First-principles data

When CaYSn2 (P4/mmm) is calculated with r2SCAN+SOC, the density of states N(E) averaged over approximately E_F ± 0.2 eV is 0.543 states/eV per atom and the Fermi velocity averaged over the Fermi surface is 6.909 10⁵ m/s. When Mg2La4TlGaN2 (I4/mmm, tetragonal) is calculated with DFT-PBEsol, the bulk modulus B_0 is 74 GPa. We ran DFT-r2SCAN on InBP2 (R3m, rhombohedral) (-1.2% axial strain in the [1-100] direction) and found that its V/N is 18.2 Å^3/atom. When La3Y2LuSb3As3 (Cm, monoclinic) is calculated with mBEEF (remark: doubtful: it includes the strain energy of another functional's geometry), the formation energy from the elements is -1.48 eV/atom.